transition-state theory on ωB97M-V//r2SCAN+rVV10 run on monoclinic HfO2(001) after amination to coverages of 3.8 nm⁻² bridging NH2 and 3.8 nm⁻² bridging OH, tricarbonyl(trimethylenemethane)ruthenium adsorbed, 1.06 nm² supercell (remark: not checked against measurements; a lower, reacted state exists; the slab has a lower form) finished: E_a(molecular desorption, 250 °C) in the Arrhenius rate law = 0.63 eV, log10 k_des (k_des in s⁻¹) for desorption of the intact molecule at 150 °C = 9.8, log10 k_des (k_des in s⁻¹) for desorption of the intact molecule at 250 °C = 11.2, log10 k_des (k_des in s⁻¹) for desorption of the intact molecule at 350 °C = 12.2, log10 k_des (k_des in s⁻¹) for desorption of the intact molecule at 450 °C = 12.8
transition-state theory on rev-vdW-DF2//r2SCAN+rVV10 run on bare TiN(100), reaction Ru(tmm)(CO)3 → Ru(tmm)(CO)2* + CO* (Ru(tmm)(CO)3 = tricarbonyl(trimethylenemethane)ruthenium) at a full inhibitor layer of imidazole (bound by imidazole → C3H3N2* + ½ H2; 3.9 per nm²), less one molecule per cell,, 1.78 nm² cell, gas at 10 Pa (remark: not checked against measurements; from a constrained structure, not a true saddle; the inhibitors move aside, over an unknown barrier; the top may be a constrained point on the way into the layer; with estimated vibrations) finished: Arrhenius activation energy of the surface reaction starting from the adsorbed state at 250 °C = 1.09 eV, log10 of the surface reaction rate constant relative to the adsorbed state, k in s⁻¹, T = 250 °C = 2.6, log10(k_rev/s⁻¹) at 250 °C = 3.6, log10 of the forward turnover frequency in s⁻¹ at 250 °C, neglecting the reverse reaction = -2.5
RPBE//r2SCAN+rVV10 run on Ru(0001) at full monolayer H* coverage on fcc sites, reaction Hf(NEtMe)4 → C12H31HfN4* + H* (by C-H scission; Hf(NEtMe)4 = tetrakis(ethylmethylamido)hafnium), 1.01 nm² supercell (remark: r2SCAN+rVV10 missed its lab check on barriers; crowded by its periodic images) finished: E_a from the adsorbed state = 1.25 eV, transition-state energy relative to the separated reactants = 2.15 eV
r2SCAN+rVV10 run on bare tungsten(110), (cyclopentadienyl)tris(dimethylamido)zirconium adsorbed on a full inhibitor layer of aniline (bound by aniline → C6H6N* + ½ H2; 2.7 per nm²), 1.48 nm² supercell finished: shortest H–C distance between the molecule and an inhibitor (H in the molecule, C in the inhibitor) = 2.44 Å, z-position of the precursor Zr relative to the top heavy atom of the undisturbed layer = 1.6 Å, net molecular charge in the adsorbed state (Bader partitioning) = -0.01 e
transition-state theory on optB88-vdW//r2SCAN+rVV10 run on bare copper(111), reaction 2 CH3SO3* → C2H6SO3* + SO3* at a full inhibitor layer of methanesulfonic acid (bound by MeSO3H → CH3SO3* + ½ H2; 5.4 per nm²), 1.48 nm² supercell (remark: r2SCAN+rVV10 missed its lab check on layers' densities and losses; faster ways of decomposing weren't searched; other bonds change too; the product can fall back, so it assumes a further step that takes 1 s; the products may lie far above their lowest places; with estimated vibrations) finished: log10(net TOF / s⁻¹) at 150 °C, without competing reactions = -9.4, log10(net TOF / s⁻¹) at 250 °C, without competing reactions = -7.6, log10(net TOF / s⁻¹) at 350 °C, without competing reactions = -6.4, log10(net TOF / s⁻¹) at 450 °C, without competing reactions = -5.5
r2SCAN+rVV10 run on methylated amorphous SiO2 (a model of SiOCH), with 2.8 Si-CH3 and 1.4 OH per nm², carrying the product of O-H* + Ru(dmpd)2 → O-Ru(dmpd)* + Hdmpd, reaction Ru(dmpd)* + H2 → RuH(dmpd)* + H* (with that H on an atom that held the fragment), 1.45 nm² supercell (remark: one patch of a glass that a learned potential made; the precursor's own reaction is doubtful; the slab may have a lower form) finished: d_TS(H–O) of the bond formed in the reaction = 1.18 Å, d_TS(Ru–H) of the bond formed in the reaction = 1.77 Å, interatomic H–H distance at the TS for a bond that breaks = 1.12 Å, lower bound for the imaginary normal-mode frequency of the first-order saddle point = 963 cm^-1